DFT (PBEsol) gives matlockite-type yttrium oxychloride (cell parameters taken from PrOCl) a mean distance to the nearest neighbour of 2.554 Å and a mean distance from the Y site to its 4 nearest neighbours of 2.261 Å.
DFT (PBEsol) gives SrSc2ZrO6 (Pmc21) (on the lattice of SrSc2TiO6) a mean distance to the nearest neighbour of 2.073 Å and a mean distance from the Zr site to its 6 nearest neighbours of 2.186 Å.
DFT (PBEsol) gives tetragonal ordered SnS0.5Se0.5 (P4/mmm, #123) (cell parameters taken from Cd2SSe) a mean distance to the nearest neighbour of 2.764 Å and a mean distance from the Sn site to its 6 nearest neighbours of 2.765 Å.
DFT (r2SCAN) gives a sheet of SiP (-2% biaxial strain in its plane) a mean distance to the nearest neighbour of 2.246 Å, a height between the outermost atoms of 4.753 Å, a shortest distance from Si to its first shell of neighbours of 2.244 Å and a longest distance from Si to its first shell of neighbours of 2.353 Å.
DFT (PBEsol) gives a nanosheet of SnCdTe2 a mean distance to the nearest neighbour of 2.935 Å, a height between the outermost atoms of 3.422 Å, a lattice constant a of 4.243 Å and a mean distance from the Cd site to its 3 nearest neighbours of 3.010 Å.
DFT (r2SCAN) predicts that orthorhombic GaAlNAs (Pmm2, #25) (cell parameters taken from GaAlNSb) has a mean distance to the nearest neighbour of 2.164 Å and a mean distance from the As site to its 6 nearest neighbours of 2.787 Å.
DFT (PBEsol) gives trigonal ordered In0.5Ga0.5N (P3m1, #156) (uniaxial ε_[11-20] = -3%, ε⊥ = 0) a mean distance to the nearest neighbour of 1.973 Å, a shortest distance from In to its first shell of neighbours of 2.084 Å and a longest distance from In to its first shell of neighbours of 2.153 Å.
DFT (PBE) predicts that GdHgAl (P63/mmc) (on the lattice of GdHgPb) has a mean distance to the nearest neighbour of 3.165 Å and a mean distance from the Al site to its 3 nearest neighbours of 3.006 Å.
DFT (PBEsol) predicts that orthorhombic CdSeO3 (cadmium selenite) (Pnma, #62) (+1.12% shear deformation between [010] and [100]) has a mean distance to the nearest neighbour of 1.843 Å, a shortest distance from Se to its first shell of neighbours of 1.728 Å and a longest distance from Se to its first shell of neighbours of 1.742 Å.
DFT (LDA) predicts that tetragonal LiCa2LaTi4O12 (I4/mmm, #139) (cell parameters taken from LiSr2LaTi4O12) has a mean distance to the nearest neighbour of 2.068 Å and a mean distance from the Ca site to its 12 nearest neighbours of 2.709 Å.
rVV10 predicts that GeCr2SiTe6 (R3) (+0.75% shear strain between [1-100] and [11-20]) has a mean distance to the nearest neighbour of 2.596 Å, a shortest distance from Ge to its first shell of neighbours of 2.369 Å and a longest distance from Ge to its first shell of neighbours of 2.657 Å.
DFT (PBE) predicts that monoclinic Hf2TiMoSi2 (P2_1/m, #11) (biaxially strained by +2.4% in the (010) plane, cell otherwise fixed) has a mean distance to the nearest neighbour of 2.651 Å, a shortest distance from Hf to its first shell of neighbours of 2.766 Å and a longest distance from Hf to its first shell of neighbours of 3.159 Å.